{"formula": "Ti3Pt4", "sg": "R-3", "xc": "r2SCAN", "calculated band gap [eV]": 0.00}
{"formula": "(PH4)(HF2)", "sg": "P-421m", "case": "compare: mixture", "xc": "RPBE against the same mixture", "energy in RPBE above the mixture of its competing phases [meV per atom]": 48}
{"formula": "GdPa4N5", "sg": "P4/nmm", "xc": "r2SCAN", "energy of formation [eV/atom]": -1.78}
{"formula": "Mg5As3H", "sg": "R3m", "xc": "r2SCAN+rVV10", "net moment [μB/atom]": 0.00}
{"formula": "SnGeSe2", "sg": "P21/m", "xc": "r2SCAN", "volume [Å³/atom]": 26.7}
{"formula": "ScCrFeSi2", "sg": "I-4m2", "case": "double counting: fixed, kelvin: 600", "xc": "PBEsol+DMFT at 600 K with a fixed double counting", "magnetic ions' share of the states at the poorer edge of the gap by DMFT, taken as 0 if there is no gap or a wide band sets it [%]": 0.0}
{"formula": "BaPb5", "sg": "P6/mmm", "xc": "r2SCAN+rVV10", "net moment [μB/atom]": 0.00}
{"formula": "Mn4Pt9Au3", "sg": "Pm-3m", "xc": "r2SCAN", "energy of formation [eV/atom]": -0.44}
{"formula": "HgCdZn2Te4", "sg": "I-4", "xc": "r2SCAN+rVV10", "calculated band gap [eV]": 0.97}
{"formula": "NpNiB4", "sg": "I4/mmm", "xc": "r2SCAN", "volume [Å³/atom]": 10.1}
{"formula": "TiO2", "sg": "C2", "xc": "HSE06", "energy of formation [eV/atom]": -3.07, "observed": "TiO2 (phase not stated): formation enthalpy = -944.7 kJ/mol, or -3.264 eV/atom (298 K)"}
{"formula": "iridium trifluoride", "sg": "R-3c", "xc": "PBE", "shear modulus [GPa]": 29, "Young's modulus [GPa]": 74}
{"formula": "LuCo4P3", "sg": "P4/mmm", "xc": "r2SCAN", "bulk modulus [GPa]": 193}
{"formula": "PaAs", "sg": "Fm-3m", "xc": "r2SCAN", "net moment [μB/atom]": 0.00}
{"formula": "YFeI", "sg": "P-3m1", "xc": "r2SCAN", "energy of formation [eV/atom]": -0.70}
{"formula": "LaThPS3", "sg": "Pc", "xc": "r2SCAN", "calculated least direct gap [eV]": 1.04}